Simulation summary

Formula & Symmetry & Case & Theory & Result \\
\hline
Ta2Co2Al & P4/mbm & (100) surface, 6.8 Å film & PBEsol+DMFT & largest local d moment surviving at long times in the paramagnet 0.212 μ_B; max. d-shell μ_inst 1.465 μ_B; mass enhancement factor 1.192 \\
TiAl7 & C2/m & Nb substituting for Ti, 1 in 9 & r2SCAN & substitution energy 0.11 eV \\